First-principles data

According to GGA-PBEsol, the (101) surface of Ir4Cu (I4/m) (6.4 Å film) has an average DOS within approximately ±0.2 eV of the Fermi level of 1.194 states/eV per atom.
At the PBEsol+SOC level, the (110) surface of CrMnRuSb (F-43m) (4.3 Å film) shows an average DOS within approximately ±0.2 eV of the Fermi level of 0.996 states/eV per atom, a maximum site-projected spin moment of 3.667 μ_B and a largest orbital moment magnitude on any atom of 0.026 μ_B.